Computed values

Within RPBE, orthorhombic CoFeGe₄ (111) (space group Cmmm) is found to have a DFT-RPBE OH adsorption energy of -0.15 eV, a DFT-RPBE OOH adsorption energy of 3.17 eV and a ΔE_OH* − ΔE_OOH* calculated with RPBE of -3.322 eV. Within DFT (r2SCAN), Ta$_{48}$Ge$_{16}$N (space group P1, triclinic) (NM calculation) is found to have a mean atomic volume of 17.1 Å3/atom. Within DFT (r2SCAN), Mo$_{12}$In$_8$O$_{47}$ (space group P1, triclinic) is found to have a largest atomic magnetic moment of 0.63 μB and a magnetization of 0.02 T. Within r2SCAN+rVV10, Mn$_2$SrSb$_2$ (space group P$\bar{3}$m1, trigonal) is found to have an E$_f$ of -0.66 eV per atom. In$_3$Se$_2$S$_2$ (space group C2/m, monoclinic) was studied in DFT (r2SCAN), where its mass per unit volume equals 5.35 g/cm3, its decomposition energy (negative if stable) equals 45 meV per atom and its cohesive energy E$_c$ equals 3.27 eV per atom. anti-Ruddlesden–Popper Ba$_4$As$_2$O (space group I4/mmm, tetragonal) was studied in G0W0 from r2SCAN (with r2SCAN's spin-orbit coupling added), where its smallest direct bandgap in single-shot GW (G₀W₀) with spin–orbit effects equals 1.54 eV and its smallest vertical gap minus band gap by single-shot GW including spin-orbit effects equals 0.00 eV. Within DFT (r2SCAN), GeSe2 (space group Fdd2) is found to have an elastic shear modulus of 10 GPa and a Young's modulus of elasticity of 23 GPa. When GeSe2 (amorphous) is measured, the shear modulus is 10 GPa and the Young's modulus is 27.5 GPa. A (1 3 1) slab of CuPt$_4$Mg (space group Cmmm, orthorhombic) was studied in DFT (r2SCAN) (remark: on (131), nearest to Pt), where its adsorption energy ΔE$_{ads}$ of CH$_4$ dissociated into neighboring fragments, calculated with r2SCAN equals 0.09 eV. Within DFT (r2SCAN), Zr$_6$InN$_4$ (space group Cmcm, orthorhombic) (face: (1 3 0), rich: N) is found to have a surface formation energy of the most stable termination of the (130) facet at the upper limit of the nitrogen chemical potential of 1.45 J m⁻² and a work function of the energetically preferred (130) termination in the nitrogen-rich limit of 3.23 eV. pyrochlore Y$_2$Ge$_2$O$_7$ was studied in the study of doping limits (r2SCAN, against HSE06's band edges), where its p-type doping limit above the VBM equals 1.31 eV. Within r2SCANh, Cd$_{15}$Mg$_8$PbS$_{24}$ (space group P1, triclinic) is found to have a calculated energy band gap of 2.24 eV. Within DFT (r2SCAN), a (1 1 2) slab of Pt$_2$Pd$_2$Ca$_2$P$_3$ (space group I$\bar{4}$m2, tetragonal) is found to have a surface energy σ of 1.11 J m⁻². Sm5Tl4 (space group P63/mcm) was studied in DFT (r2SCAN) (remark: 4f moments left out), where its magnetic moment equals 0.09 μ_B/atom. InCu$_3$Te$_4$ (space group I$\bar{4}$2m, tetragonal) was studied in r2SCAN+rVV10, where its elastic shear modulus equals 13 GPa and its Young's modulus of elasticity equals 37 GPa. The (100) surface of SrPtGe3 (space group I4mm) was studied in DFT (r2SCAN), where its r²SCAN adsorption energy of H equals -0.156 eV, its CO adsorption energy using the regularized-restored SCAN (r²SCAN) functional equals -0.99 eV and its difference in adsorption energy (H minus CO) at the r2SCAN level equals 0.83 eV. Ruddlesden-Popper Ba2ZrO4 (space group I4/mmm) was studied in r2SCAN0, where its E$_f$ equals -3.42 eV per atom. Within hybrid DFT (HSE06), BaMg2Ga2N4 (space group Cm) is found to have a calculated smallest direct band-gap energy E$_g$,dir of 3.20 eV. Within r2SCAN+rVV10, a (0 0 1) slab of In$_2$CdSiAs$_4$ (space group I$\bar{4}$2m, tetragonal) is found to have a surface energy σ of 0.89 J m⁻². Within r2SCAN+rVV10, 1T-CrTe$_2$ is found to have a degree of elongation of the equilibrium particle shape of 1, an equilibrium crystal shape (ECS) flatness of 2.32, a dominant facet family's share of the equilibrium crystal shape (ECS) area of 42 %, a weighted surface energy of the Wulff shape of 0.49 J m⁻², a formation energy of a 5 nm nanoparticle of -0.253 eV per atom and an equilibrium morphology sphericity of 0.85. TiZrAs$_2$ (space group P4/mmm, tetragonal) was studied in DFT (r2SCAN), where its elastic shear modulus equals 68 GPa and its Young's modulus of elasticity equals 170 GPa. HgMg$_3$Te$_4$ (space group I$\bar{4}$2m, tetragonal) was studied in r2SCAN+rVV10, where its mean atomic volume equals 33.7 Å3/atom. Within r2SCAN+rVV10, perovskite TaThN$_3$ is found to have a mean atomic volume of 13.2 Å3/atom. A (1 1 $\bar{1}$) slab of Li$_3$La$_2$B$_3$O$_9$ (space group P2$_1$/c, monoclinic) was studied in DFT (r2SCAN), where its surface energy σ equals 0.83 J m⁻². Sc$_4$BiSe$_3$ (space group Pmmm, orthorhombic) was studied in r2SCAN+rVV10, for its lowest face, where its specific surface energy equals 0.54 J m⁻² and its WF equals 3.23 eV.